{"formula": "YTaC₂", "sg": "Pnma, #62", "xc": "r2SCAN meta-GGA", "resistivity–mean free path product along the worst axis [×10⁻¹⁶ Ω m²]": 36.4}